RbScGeBr$_2$Cl$_4$ in C2
functional: PET-OMat-S (machine-learned potential)
G$_H$: 5.06 GPa
Hill Young's modulus E$_H$: 13.49 GPa
frequency of the highest optical mode at Γ in the computed cell: 286.8 cm-1
excess enthalpy over a mechanical mixture of P312 RbScGeCl$_6$ and P312 RbScGeBr$_6$: -1.014 meV per atom
VRH Poisson's ratio: 0.334
polycrystalline longitudinal sound velocity: 2.730 km s⁻¹